[DFT (PBE)] Li2PdAu (space group Fm-3m): cell volume per atom = 14.2 Å^3/atom
[DFT (PBEsol)] WTa3O8 (space group Cmmm) (remark: doubtful: it includes the strain energy of another functional's geometry): heat of formation = -2.46 eV per atom
[DFT (PBE)] PdRuSi2 (space group P2_1/m): minimum first-shell coordination distance d_min of Si = 2.414 angstrom, distance from silicon to the furthest atom in its first coordination sphere = 3.122 angstrom
[DFT (PBEsol)] Sr2ScNbO6 (space group I4/m) (remark: doubtful): electron effective mass m* = 0.76 m₀